{"formula": "orthorhombic Sb₂SO₆", "sg": "Ccce", "case": "constrained to the Sb₂SeO₆ lattice", "xc": "SCAN", "onset of strong absorption (10 per μm) [eV]": 3.229, "reflectance at 589 nm [%]": 18.72, "refractive index at 589 nm": 2.525, "extinction coefficient at 589 nm": 0.000, "refractive index at 193 nm": 2.010, "extinction coefficient at 193 nm": 1.783}
{"formula": "orthorhombic WInN₃", "sg": "Pmc2₁", "case": "+2% (001) biaxial strain", "xc": "DFT-PBEsol", "onset of strong absorption (10 per μm) [eV]": 1.810, "reflectance at 589 nm [%]": 44.59, "refractive index at 589 nm": 4.772, "extinction coefficient at 589 nm": 1.065, "refractive index at 193 nm": 1.990, "extinction coefficient at 193 nm": 1.903}
{"formula": "HfTiGe2O8", "sg": "I-4", "xc": "DFT-PBEsol", "onset of strong absorption (10 per μm) [eV]": 2.806, "reflectance at 589 nm [%]": 19.41, "refractive index at 589 nm": 2.575, "extinction coefficient at 589 nm": 0.000, "refractive index at 193 nm": 2.204, "extinction coefficient at 193 nm": 1.282}
{"formula": "rhombohedral WTeO₆", "sg": "R3̄", "xc": "DFT-PBEsol", "onset of strong absorption (10 per μm) [eV]": 2.613, "reflectance at 589 nm [%]": 24.23, "refractive index at 589 nm": 2.939, "extinction coefficient at 589 nm": 0.002, "refractive index at 193 nm": 1.139, "extinction coefficient at 193 nm": 0.937}
{"formula": "CsCl-type SrTe", "sg": "Pm-3m", "xc": "M06-SX", "onset of strong absorption (10 per μm) [eV]": 2.656, "reflectance at 589 nm [%]": 22.72, "refractive index at 589 nm": 2.821, "extinction coefficient at 589 nm": 0.009, "refractive index at 193 nm": 1.679, "extinction coefficient at 193 nm": 2.219, "experiment": "SrTe (Fm-3m): refractive index = 2.408 (at 589 nm)"}
{"formula": "trigonal antimony sulfobromide (SbSBr)", "sg": "P3m1", "xc": "DFT-r2SCAN", "onset of strong absorption (10 per μm) [eV]": 1.988, "reflectance at 589 nm [%]": 32.40, "refractive index at 589 nm": 3.554, "extinction coefficient at 589 nm": 0.542, "refractive index at 193 nm": 1.033, "extinction coefficient at 193 nm": 2.011}
{"formula": "tetragonal TaAlPb₂O₆", "sg": "P4/mmm", "case": "constrained to the Pb₂FeTaO₆ lattice", "xc": "DFT-HSE06", "onset of strong absorption (10 per μm) [eV]": 4.323, "reflectance at 589 nm [%]": 17.52, "refractive index at 589 nm": 2.440, "extinction coefficient at 589 nm": 0.000, "refractive index at 193 nm": 2.280, "extinction coefficient at 193 nm": 1.821}
{"formula": "trigonal yttrium(III) selenide (Y₂Se₃)", "sg": "P3̄m1", "case": "+0.75% [11̄00]/[0001] shear strain", "xc": "DFT (LDA)", "onset of strong absorption (10 per μm) [eV]": 2.117, "reflectance at 589 nm [%]": 34.34, "refractive index at 589 nm": 3.772, "extinction coefficient at 589 nm": 0.457, "refractive index at 193 nm": 1.552, "extinction coefficient at 193 nm": 2.208}